First-principles data

HSE06 hybrid DFT gives PbTi2SnO6 (P4/mmm, tetragonal) a theoretical electronic band gap of 2.3 eV.